Sn2MnTe4 (C2/m, No. 12)
functional: hybrid DFT (HSE06)
remark: doubtful: it includes the strain energy of another functional's geometry
formation energy: -0.25 eV per atom

Mo3N2 (R-3m), (10-11) surface, 4.9 Å film
functional: DFT (r2SCAN)
mean nearest-neighbour distance: 2.093 Å
film thickness measured between the outermost atomic centers: 3.363 Å
shortest interatomic distance: 2.077 Å